{"formula": "Pr4MnOs", "sg": "I-4m2", "xc": "DFT-PBE", "average volume per atom [Å3/atom]": 29}
{"formula": "ordered BiI₀.₅Br₀.₅", "sg": "Cm", "xc": "PBE+D3", "conduction-band effective mass [m_e]": 0.28}
{"formula": "ordered Ta₀.₅Nb₀.₅Co₃", "sg": "P4/mmm", "case": "pressurized to 4 GPa", "xc": "PET-OMAD-S (machine-learned potential)", "average volume per atom [Å3/atom]": 11}
{"formula": "Ba1 Ca1 Hf2 O6", "sg": "I4̄2m", "xc": "DFT-PBE", "mass density [g/cm^3]": 7.493, "mean distance to the closest neighbouring atom [angstrom]": 2.203, "lattice parameter along the a axis [angstrom]": 5.782, "c-axis lattice parameter [angstrom]": 8.358, "average distance from the Ca site to its 12 nearest neighbors [angstrom]": 2.916}
{"formula": "cubic perovskite calcium titanate", "xc": "DFT-r2SCAN", "remark": "doubtful", "harmonic average of the effective mass of holes over crystal directions [m_e]": 1.163}
{"formula": "IrRhNiAl3", "sg": "P3m1", "xc": "vdW-DF-cx", "average volume per atom [Å3/atom]": 13}
{"formula": "I1 O4 P1 Sb4", "sg": "C2/m", "xc": "DFT-PBEsol", "average volume per atom [Å3/atom]": 18}
{"formula": "O6 Pb2 Sn1 Ti1", "sg": "P4mm", "xc": "SCAN", "remark": "doubtful: it includes the strain energy of another functional's geometry", "E_form [eV/atom]": -2.1}
{"formula": "C1 Ga1 Li1", "sg": "P6₃/mmc", "xc": "DFT-HSE06", "theoretical E_g^dir [eV]": 2.208}
{"formula": "ordered Sn₀.₂₅Si₀.₇₅O₂", "sg": "C2", "case": "+3% biaxial strain in (001), no Poisson relaxation", "xc": "rigid-ion Morse (force field)", "strain energy [meV atom⁻¹]": 2.676, "mean in-plane stress (negative in compression) [GPa]": 0.903}
{"formula": "ordered Ge₁.₅Si₁.₅N₄", "sg": "R3", "case": "under biaxial strain of +1.6% in the (0001) plane", "xc": "DFT (LDA)", "conduction-band effective mass [m_e]": 0.38}
{"formula": "InCu3O2", "sg": "R-3m", "case": "+1.6% biaxial strain in the (0001) plane, other dimensions held", "xc": "DFT-PBEsol", "mean distance to the closest neighbouring atom [angstrom]": 1.950, "d_min(In–first shell) [angstrom]": 2.505, "longest In bond length in the first coordination shell [angstrom]": 2.505}
{"formula": "thorium titanate", "sg": "C2/c", "case": "+1% uniaxial deformation along [010], cell otherwise fixed", "xc": "DFT-PBEsol", "low-frequency dielectric constant": 36}
{"formula": "Nb1 W1", "sg": "R3̄m", "xc": "DFT-PBEsol", "DOS within ~0.2 eV of E_F [states/eV per atom]": 0.881}
{"formula": "PZT 50/50", "sg": "I4mm", "case": "under biaxial strain of -2.4% in the (001) plane", "xc": "DFT-PBEsol", "remark": "doubtful", "conduction-band effective mass [m_e]": 0.86}
{"formula": "C1 Li2 S3", "sg": "P6₃/mcm", "xc": "AM05", "remark": "without LO-TO splitting", "ω_max(Γ) [1/cm]": 902}
{"formula": "ordered ZrS₁.₅Se₀.₅", "sg": "P3m1", "xc": "rev-vdW-DF2", "E_form [eV/atom]": -1.6}
{"formula": "tungsten ditelluride", "case": "two-dimensional crystal", "xc": "PBE0@PBE", "ionization potential (IP) [eV]": 5.2}
{"formula": "Ge3 Si2 Sn1", "sg": "I4̄m2", "xc": "DFT (LDA)", "lowest optical phonon frequency at Γ (imaginary shown as negative) [1/cm]": 66.64}
{"formula": "SrAg4PSb", "sg": "R3m", "xc": "DFT-PBEsol", "average volume per atom [Å3/atom]": 21}
{"formula": "Al1 Mn2 Nb1 S6", "sg": "R3", "xc": "DFT-PBE", "magnetic moment [μ_B/atom]": 0.6}
{"formula": "Ga5AlP6", "sg": "R3", "xc": "DFT (LDA)", "remark": "doubtful: it includes the strain energy of another functional's geometry", "E_form [eV/atom]": -0.4}
{"formula": "LaAlO3", "sg": "P3m1", "xc": "DFT-PBE", "mass density [g/cm^3]": 5.145, "mean distance to the closest neighbouring atom [angstrom]": 2.039, "lattice parameter along the a axis [angstrom]": 3.538, "c-axis lattice parameter [angstrom]": 6.367, "average distance from the Al site to its 4 nearest neighbors [angstrom]": 1.980, "measured": "LaAlO3 (perovskite, R-3c): density 6.532 g/cm³ (from unit-cell volume)"}
{"formula": "Co2 Ge2 K2 O7", "sg": "Ama2", "xc": "DFT-r2SCAN", "largest local spin magnetic moment μ_spin [Bohr magnetons]": 2.630}